Calculated properties

H6LiTa2 (C2/m) was studied in r2SCAN meta-GGA, where its interband ε2 (0.5 eV) equals 12, its interband ε2 (0.75 eV) equals 9.4, its interband ε2 (1 eV) equals 5.3, its interband ε2 (1.25 eV) equals 3.8, its interband ε2 (1.5 eV) equals 9.2 and its interband ε2 (2 eV) equals 14.

Within r2SCAN meta-GGA, AuInTi (P63/mmc) is found to have an interband ε2 (0.5 eV) of 53, an interband ε2 (0.75 eV) of 47, an interband ε2 (1 eV) of 36, an interband ε2 (1.25 eV) of 26, an interband ε2 (1.5 eV) of 20 and an interband ε2 (2 eV) of 15.

Mg4Pt4Sr3 (Immm) was studied in r2SCAN meta-GGA, where its interband ε2 (3 eV) equals 9.9 and its interband ε2 (5 eV) equals 3.5.

B6Ni12Sc (R-3m) was studied in r2SCAN meta-GGA, where its interband ε2 (0.5 eV) equals 88, its interband ε2 (0.75 eV) equals 59, its interband ε2 (1 eV) equals 38, its interband ε2 (1.25 eV) equals 30, its interband ε2 (1.5 eV) equals 23 and its interband ε2 (2 eV) equals 16.

Ba2InIrO6 (Fm-3m) was studied in r2SCAN meta-GGA, where its interband ε2 (3 eV) equals 3.3 and its interband ε2 (5 eV) equals 2.5.

Within r2SCAN meta-GGA, Ca2Ge3Mg3Zn3 (P-62m) is found to have an interband ε2 (3 eV) of 20 and an interband ε2 (5 eV) of 5.8.

Within r2SCAN meta-GGA, Ca3Pt4Si4 (Immm) is found to have an interband ε2 (3 eV) of 6.5 and an interband ε2 (5 eV) of 5.5.

Within r2SCAN meta-GGA, FeSi-type chromium monosilicide is found to have an interband ε2 (3 eV) of 16 and an interband ε2 (5 eV) of 12.

3R-calcium digermanide (R-3m) was studied in r2SCAN meta-GGA, where its interband ε2 (0.5 eV) equals 0.04, its interband ε2 (0.75 eV) equals 0.58, its interband ε2 (1 eV) equals 2.0, its interband ε2 (1.25 eV) equals 4.0, its interband ε2 (1.5 eV) equals 5.1 and its interband ε2 (2 eV) equals 12.

PdY4Zn (F-43m) was studied in r2SCAN meta-GGA, where its interband ε2 (0.5 eV) equals 66, its interband ε2 (0.75 eV) equals 42, its interband ε2 (1 eV) equals 28, its interband ε2 (1.25 eV) equals 27, its interband ε2 (1.5 eV) equals 22 and its interband ε2 (2 eV) equals 18.

NbPd9Sb2 (P4/mmm) was studied in r2SCAN meta-GGA, where its interband ε2 (0.5 eV) equals 58, its interband ε2 (0.75 eV) equals 45, its interband ε2 (1 eV) equals 43, its interband ε2 (1.25 eV) equals 38, its interband ε2 (1.5 eV) equals 35 and its interband ε2 (2 eV) equals 30.

Within r2SCAN meta-GGA, C2GeZnZr4 (P-6m2) is found to have an interband ε2 (3 eV) of 11 and an interband ε2 (5 eV) of 7.8.

Within r2SCAN meta-GGA, BaAl2 (Imma) is found to have an interband ε2 (3 eV) of 19 and an interband ε2 (5 eV) of 3.4.

GeLaNi2 (Pmma) was studied in r2SCAN meta-GGA, where its interband ε2 (0.5 eV) equals 78, its interband ε2 (0.75 eV) equals 48, its interband ε2 (1 eV) equals 37, its interband ε2 (1.25 eV) equals 27, its interband ε2 (1.5 eV) equals 20 and its interband ε2 (2 eV) equals 15.

Within r2SCAN meta-GGA, LaPd7 (Fm-3m) is found to have an interband ε2 (0.5 eV) of 103, an interband ε2 (0.75 eV) of 66, an interband ε2 (1 eV) of 42, an interband ε2 (1.25 eV) of 22, an interband ε2 (1.5 eV) of 18 and an interband ε2 (2 eV) of 12.

Within r2SCAN+rVV10, Bi3In2La (Cmmm) is found to have an interband ε2 (0.5 eV) of 125, an interband ε2 (0.75 eV) of 89, an interband ε2 (1 eV) of 67, an interband ε2 (1.25 eV) of 55, an interband ε2 (1.5 eV) of 39 and an interband ε2 (2 eV) of 24.